DFT results

L21 Ni2MnGa, biaxially strained by -1% in the (001) plane by GGA-PBE => electronic density of states near the Fermi level (within about 0.2 eV) 0.700 states/eV per atom, Fermi velocity averaged over the Fermi surface 4.125 10⁵ m/s, spin polarization near the Fermi level -33.74 %, largest on-site spin moment 3.302 μB, strain energy -0.074 meV/atom, mean in-plane stress (negative in compression) 0.039 GPa; vs experiment: unstrained Ni2MnGa (L2_1, Fm-3m): ordered moment = 3.86 μB (for Mn)